orthorhombic SrCo₂Ga₅(100) slab (Immm, No. 71), 7.9 Å film / HSE12 / DOS near EF (about ±0.2 eV) 0.456 states/eV per atom
In2BiTe (Cmcm), (001) surface, 12.4 Å film / SG4 (remark: doubtful) / DOS near EF (about ±0.2 eV) 0.230 states/eV per atom
tetragonal DyCuOSe (P4/nmm, No. 129) / PBEsol+SOC (remark: not the ground state) / DOS near EF (about ±0.2 eV) 1.600 states/eV per atom / maximum site-projected spin moment 4.672 Bohr magnetons / highest atom-resolved orbital moment mL in absolute value 2.897 Bohr magnetons
CaC12 (P6/mmm), sheet, 2 layers / DFT (r2SCAN) / DOS near EF (about ±0.2 eV) 0.185 states/eV per atom
orthorhombic MoPt₅(100) slab (Cmmm, No. 65), 7.8 Å film / DFT (r2SCAN) / DOS near EF (about ±0.2 eV) 0.915 states/eV per atom
Ag2Te2Se (C2/m), (100) surface, 6.9 Å film / vdW-DF2 / DOS near EF (about ±0.2 eV) 0.655 states/eV per atom
Zr3C2O (C2/m), (010) surface, 9.8 Å film / DFT (r2SCAN) / DOS near EF (about ±0.2 eV) 0.382 states/eV per atom
rhombohedral BaMg₂Ag₂Ga₂(10-11) slab (R-3m, No. 166), 11.6 Å film / r2SCAN+SOC (remark: doubtful) / DOS near EF (about ±0.2 eV) 0.412 states/eV per atom